crystal & space group & case & method & result \\
\hline
hcp Al & P63/mmc & +3.6% shear strain between [1-100] and [0001] & LDA & density of states within about 0.2 eV of the Fermi energy 0.411 states/eV per atom; average electron speed at the Fermi level 14.61 10⁵ m/s; τ 0.661 GPa \\
WNi3Zn2 & P4/mmm & - & TPSS & density of states within about 0.2 eV of the Fermi energy 0.530 states/eV per atom \\